At the r²SCAN on HSE06 geometries level, Al on Zn's site next to a vacancy of In in InGaZnO4 (P2/m) (Ga and Zn ordered in rows, charge -1, spin 1/2, on the In site with 6 O at a mean 2.19 Å, about Cs symmetry, nucleus: Al with 4 O at 1.75 to 1.84 Å, part of the defect, 5.74 Å from the atom with the most spin) shows a quadrupole coupling eQVzz/h of ²⁷Al of -2.13 MHz and a net spin on the atom (in its Voronoi cell) of 0.000 electrons.
According to r²SCAN+rVV10, the etch step (*O)2Si(OH)2 + H2O(g) + H2O(g) → (*O)Si(OH)3 + *OH + H2O(g) (H2O breaking the Si-O back bond, with a second H2O as the proton's relay) on a-SiO2, surface OH number density = 4.1 per nm² (Si site, starting Si-O bonds (Å): 1.60, 1.63, 1.64, 1.64, cell 1.45 nm²) (remark: one patch of a glass that a learned potential made; one site of one small amorphous model; the surface is metastable, as it has a lower form) has a lower bound on the transition state's imaginary frequency of 250 cm-1.